ordered Hf<sub>0.5</sub>Ti<sub>0.5</sub>WO<sub>4</sub> (Imm2, no. 44) was studied in GGA-PBEsol, where its density of electronic states g(E) within roughly 0.4 eV on either side of the Fermi level equals 0.433 states/eV per atom.

A tantalum dopant on a titanium site (next to 12 Co and 4 Ti) in Ti<sub>3</sub>NbCo<sub>8</sub> (Cm, no. 8) (sublattice concentration 1/9) was studied in r²SCAN (remark: doubtful: the cells may differ in a second way, such as a distortion that only some of them made, so their differences needn't come from the stated change), where its density of electronic states g(E) within roughly 0.4 eV on either side of the Fermi level equals 1.287 states/eV per atom.